Calculated properties

LAK on r2SCAN geometries gives an In atom (bonded to 5 O; 3.67 Å from the defect) at an O vacancy (charge 0; the missing O was bonded to 2 In and 1 Ga; nearest metals Ga at 1.2 Å, In at 1.8 Å, In at 2.6 Å, Ga at 3.3 Å and Zn at 3.6 Å) in a-InGaZnO4 (low density, 5.53 g/cc) (remark: such values missed their lab check, which had only other elements; a learned potential made the glass) a ¹¹⁵In quadrupole coupling C_Q (eQV_zz/h) of -268 MHz.
LAK on r2SCAN geometries gives an In atom (bonded to 5 O; 3.77 Å from the defect) at interstitial H (charge -1; as H on metal; nearest metals Zn at 1.7 Å, Ga at 1.7 Å, Zn at 2.8 Å, Zn at 2.9 Å and Ga at 3.1 Å) in amorphous phase of In-Ga-Zn-O with 5:1:3 cation stoichiometry (remark: such values missed their lab check, which had only other elements; a learned potential made the glass; usually not the lowest form at this charge; includes a lasting rearrangement of the glass) a ¹¹⁵In quadrupole coupling C_Q (eQV_zz/h) of -403 MHz.
r2SCAN gives an In atom (bonded to 6 O; 3.67 Å from the defect) at an O vacancy holding one H (charge +1; as H on metal; the missing O was bonded to 2 In, 1 Ga and 1 Zn; nearest metals In at 2.1 Å, Zn at 2.2 Å, In at 2.2 Å, Ga at 2.5 Å and Zn at 3.0 Å) in amorphous phase of In-Ga-Zn-O with 2:1:1 cation stoichiometry (remark: such values missed their lab check, which had only other elements; a learned potential made the glass) a ¹¹⁵In quadrupole coupling C_Q (eQV_zz/h) of -259 MHz and an electric-field-gradient (EFG) asymmetry η of 0.61.
r2SCAN predicts that an In atom (bonded to 5 O at 2.08 to 2.23 Å) (the lower in coupling of 2 such) in amorphous In2O3 (defect-free, quenched sample 2) (remark: such values missed their lab check, which had only other elements; a learned potential made the glass) has a ¹¹⁵In quadrupole coupling C_Q (eQV_zz/h) of -206 MHz and an electric-field-gradient (EFG) asymmetry η of 0.81.
LAK on r2SCAN geometries predicts that an In atom (bonded to 4 O and 1 H; to 5 O without the defect; 1.97 Å from the defect) at interstitial H (charge -1; as H on metal; nearest metals In at 1.8 Å, In at 2.0 Å, Ga at 2.4 Å, In at 2.9 Å and In at 3.5 Å) in amorphous In-Ga oxide (In:Ga = 3:1) (remark: such values missed their lab check, which had only other elements; a learned potential made the glass; usually not the lowest form at this charge; includes a lasting rearrangement of the glass) has a ¹¹⁵In quadrupole coupling C_Q (eQV_zz/h) of 359 MHz.
HSE06 on r2SCAN geometries predicts that an In atom (with a share of the trapped electrons; neighbours O at 2.16, 2.23, 2.33 and 2.64 Å; nearest metal In at 3.03 Å; 3.27 Å from the defect) at an O vacancy holding one H (charge -1; as H on metal; the missing O was bonded to 2 In and 1 Ga; nearest metals Ga at 2.0 Å, In at 2.7 Å, In at 3.0 Å, In at 3.1 Å and In at 3.4 Å) in amorphous In-Ga-Zn oxide (In:Ga:Zn = 10:1:1) (remark: such values missed their lab check, which had only other elements; a learned potential made the glass; it may ionize in a larger cell; metals trap two of the electrons, and in HSE06 such forms are almost never as stable as charge +1; includes a lasting rearrangement of the glass) has a ¹¹⁵In quadrupole coupling C_Q (eQV_zz/h) of -200 MHz and an electric-field-gradient (EFG) asymmetry η of 0.36.